First-principles data

ScIn3S6 (space group P21/m), for T = 300 K | DFT (r2SCAN) | κph ∥ a: 1.2 W/m-K | b-axis lattice thermal conductivity: 1.5 W/m-K | c-axis lattice thermal conductivity: 0.75 W/m-K
AgCuAl2Te4 (space group I-42m), for T = 300 K | r2SCAN+rVV10 | κph ∥ a: 4.2 W/m-K | b-axis lattice thermal conductivity: 4.2 W/m-K | c-axis lattice thermal conductivity: 3.0 W/m-K
Mg2GaVO6 (space group R3), at 600 K | DFT (r2SCAN) | κph ∥ a: 2.3 W/m-K | b-axis lattice thermal conductivity: 2.3 W/m-K | c-axis lattice thermal conductivity: 2.3 W/m-K
TbVO4 (space group I41/amd), at 300 K | DFT (r2SCAN) | κph ∥ a: 7.9 W/m-K | b-axis lattice thermal conductivity: 7.9 W/m-K | c-axis lattice thermal conductivity: 10 W/m-K
ZnSiP (space group Cm), for T = 600 K | r2SCAN+rVV10 | phonon thermal conductivity: 5.0 W/m-K | κ_lat without phonon-isotope scattering: 5.1 W/m-K | lattice thermal conductivity at a grain size of 100 nm: 4.3 W/m-K | thermal diffusivity due to phonons: 2.4 mm²/s | heat capacity at constant volume (Cv): 2.11 MJ/(m³ K) | Cv-weighted anharmonic phonon linewidth as % of frequency: 3.1
Ca2InSbO6 (space group P21/c), at 600 K | DFT (r2SCAN) | phonon thermal conductivity: 2.7 W/m-K | κ_lat without phonon-isotope scattering: 2.7 W/m-K | lattice thermal conductivity at a grain size of 100 nm: 2.3 W/m-K | thermal diffusivity due to phonons: 0.87 mm²/s | heat capacity at constant volume (Cv): 3.10 MJ/(m³ K) | Cv-weighted anharmonic phonon linewidth as % of frequency: 5.7
BiGeF7 (space group P21), at 300 K | DFT (r2SCAN) | κph ∥ a: 1.1 W/m-K | b-axis lattice thermal conductivity: 1.2 W/m-K | c-axis lattice thermal conductivity: 1.1 W/m-K
SrLaMo2O8 (space group I-4), for T = 600 K | r2SCAN+U | phonon thermal conductivity: 1.8 W/m-K | κ_lat without phonon-isotope scattering: 1.8 W/m-K | lattice thermal conductivity at a grain size of 100 nm: 1.6 W/m-K | thermal diffusivity due to phonons: 0.68 mm²/s | heat capacity at constant volume (Cv): 2.66 MJ/(m³ K) | Cv-weighted anharmonic phonon linewidth as % of frequency: 5.0
NaYGeO4 (space group Pnma), at 300 K | DFT (r2SCAN) | phonon thermal conductivity: 5.0 W/m-K | κ_lat without phonon-isotope scattering: 5.1 W/m-K | lattice thermal conductivity at a grain size of 100 nm: 3.6 W/m-K | thermal diffusivity due to phonons: 2.2 mm²/s | heat capacity at constant volume (Cv): 2.32 MJ/(m³ K) | Cv-weighted anharmonic phonon linewidth as % of frequency: 2.0
MoAl4 (space group Cm), for T = 600 K | DFT (r2SCAN) (remark: metallic, and in good metals electrons carry most of the heat; the lattice part leaves out scattering by electrons, so may be too high) | κph ∥ a: 2.9 W/m-K | b-axis lattice thermal conductivity: 1.7 W/m-K | c-axis lattice thermal conductivity: 2.4 W/m-K
niobium trisulphide-I (space group P-1), for T = 300 K | r2SCAN+rVV10 | κph ∥ a: 15 W/m-K | b-axis lattice thermal conductivity: 21 W/m-K | c-axis lattice thermal conductivity: 1.8 W/m-K
SrCdB2O5 (space group C2/c), at 300 K | DFT (r2SCAN) | κph ∥ a: 2.5 W/m-K | b-axis lattice thermal conductivity: 2.3 W/m-K | c-axis lattice thermal conductivity: 2.0 W/m-K